Calculated properties

compound	system	method	lowest net spin population on one methoxy moiety from Hirshfeld partitioning	max Hirshfeld ρ$_{spin}$(OMe) over individual ligands
gaseous Ti(SiMe3)(OMe)3⁻	doublet, anion of: trimethoxo(trimethylsilyl)titanium	ωB97X-D3(BJ)	0.01	0.05